Simulation summary

According to LDA, intermetallic AgCu2AuSn2 (I4mm) (+5.4% [110]/[001] shear strain) has an average DOS within approximately ±0.2 eV of the Fermi level of 0.317 states/eV per atom.